Calculated properties

an m-Hf0.5Zr0.5O2 (-111) slab in vacuum (P21/c, 6 cation layers) (Hf and Zr in alternate planes, bare, doped with 1 Sr for Hf and 1 O vacancy per 44 Å² cell, dopants in the middle layers) was studied in LDA on r²SCAN+rVV10 geometries (remark: not checked against measurements), where its solution energy relative to rock-salt SrO and monoclinic HfO2 equals 1.577 eV per Sr and its absolute value of the change in the vacuum potential jump on dopant incorporation equals 0.09 eV.

an m-ZrO2 (-111) slab in vacuum (P21/c, 6 cation layers) (bare, defects per 44 Å²: 1 Sr on Zr and 1 V_O, dopant position: middle layers) was studied in LDA on r²SCAN+rVV10 geometries (remark: not checked against measurements), where its solution energy relative to rock-salt SrO and monoclinic ZrO2 equals 1.470 eV per Sr and its absolute value of the change in the vacuum potential jump on dopant incorporation equals 0.03 eV.